Computed values

| Formula | Symmetry | Method | Calculated band gap [eV] |
|---|---|---|---|
| cubic Nb2CrMn | Fm-3m, No. 225 | hybrid DFT (HSE06) | 0.00 |
| tetragonal ScPd5In2 | I4/mmm, No. 139 | TM | 0.00 |